First-principles data

Calculations on mu-Nb7Co6 with DFT-r2SCAN yield a volume of 14.1 Å³ per atom.
With GW (G₀W₀@HSE06), we obtain for NaMnPO5 in No. 2 a computed band gap of 3.08 eV.
With DFT-r2SCAN, we obtain for InAl4P4As in No. 160 a volume of 21.9 Å³ per atom.
Calculations on HfTi2S6 in No. 12 (on the lattice of HfZr2S6) with rev-vdW-DF2 yield a computed band gap of 0.33 eV.
Calculations on Cs2MnCl4 in No. 139 with DFT (LDA) (remark: not the ground state) yield a computed band gap of 1.02 eV.
With PET-OMat-S (machine-learned potential), we obtain for CaCo2Ge2 in I4/mmm a volume of 16.4 Å³ per atom.
Calculations on RhIrAl in No. 69 with SevenNet-0 (machine-learned potential) yield a volume of 15.2 Å³ per atom.
Calculations on Zr2PdMn3Al2 in No. 156 (no spin) with DFT-r2SCAN yield a volume of 15.6 Å³ per atom.